Crystal, Space group, Case, Functional, Remark, Density of states within about 0.2 eV of the Fermi level [states/eV per atom]
In₂Rh (1 1 1), Fm3̄m, 14.5 Å thick, LDA+SOC, doubtful, 0.611